First-principles data

tetragonal elemental tantalum (P4₂/mnm), at 600 K by r2SCAN meta-GGA => cubic forces at classical thermal displacements percent of harmonic 13, four phonon percent of heat carrying phonons scattering 6, tunnelling percent of conductivity 7